DFT results

At the vdW-DF2 level, the rhombohedral LaAuO (11-20) surface (R-3m, No. 166) (8.1 Å film) shows an electron affinity of 2.82 eV.

At the DFT (PBEsol) level, the (110) surface of Tl2ReCl2Br4 (C2/m) (11.5 Å film) (remark: not the ground state) shows an electron affinity of 4.99 eV.

According to BLYP, the monoclinic In2AlAs3 (100) surface (C2, No. 5) (6.3 Å film) has an electron affinity of 4.17 eV.

According to DFT (PBEsol), the orthorhombic CsTlCu2Cl4 (100) surface (I222, No. 23) (7.4 Å film) has an electron affinity of 2.58 eV.

According to LAK, the orthorhombic GaAsO4 (110) surface (C222_1, No. 20) (15.0 Å film) has an electron affinity of 4.91 eV.

According to DFT (PBEsol), the monoclinic In2PSb (100) surface (C2, No. 5) (17.5 Å film) has an electron affinity of 4.19 eV.

At the HSE12s level, a neutral Se-site vacancy (VSe) in a sheet of BiSeBr (36-atom cell) (remark: doubtful) shows an electron affinity of 4.90 eV.

According to DFT (PBEsol), the orthorhombic Cs2Pt2NiSe4 (110) surface (Fmmm, No. 69) (5.7 Å film) has an electron affinity of 3.69 eV.